| Formula | Symmetry | Case | Method | Result |
|---|---|---|---|---|
| PtTaTe₅ | #11 | - | HSE06+D3(BJ) | D(E) averaged from about 0.4 eV below to about 0.4 eV above E_F 0.211 states/eV per atom |
| Mo₃TaTi₂ | - | (110)-cut slab, about 9 Å thick, with W for the outermost Ti | vdW-DF2 | computed bandgap 0.00 eV |
| Mg₂RhZr | #139 | (100) face, 10.7 Å film | HSE06 | D(E) averaged from about 0.2 eV below to about 0.2 eV above E_F 0.572 states/eV per atom |
| LiSe₄TiV | #8 | - | PBEsol | aggregate compressional wave velocity V_P 3.739 km s⁻¹; isotropic aggregate V_S 2.222 km s⁻¹; Debye temperature from elastic wave velocities 273.6 K |
| AlBaMgPd | #160 | (112̄0) face, 8.9 Å film | HSE12s | D(E) averaged from about 0.2 eV below to about 0.2 eV above E_F 0.680 states/eV per atom |
| AgScSe₂ | #19 | (001) face, 6.5 Å film | HSE12s | computed smallest direct gap 3.062 eV |
| In₈Sr | #139 | (100) face, 4.9 Å film | r2SCAN | E_surf 0.49 J/m^2 |
| MoSe₇TeW₃ | #6 | neutral W vacancy (site 3 of 3), 24-atom cell | rVV10 | computed HOMO-LUMO gap 0.000 eV |